Computed values

[GGA-PBEsol] CoOPtSe [R3m, no. 160] (remark: doubtful): mean density of states in a window of roughly ±0.2 eV centred on EF = 0.498 states/eV per atom, average electron speed at the Fermi level = 2.803 10⁵ m/s
[LDA] MgSnS2, sheet: electron effective mass = 0.27 m_e
[r²SCAN] GeMoSi7W3 [Cm, no. 8], under biaxial strain of +3.6% in the (001) plane: maximum first-shell bond length around tungsten = 2.740 Å, εzz (z normal to the (001) plane) = -1.247 %
[GLLB-SC] CdTe4Zn3 [P-43m, no. 215]: electron effective mass = 0.10 m_e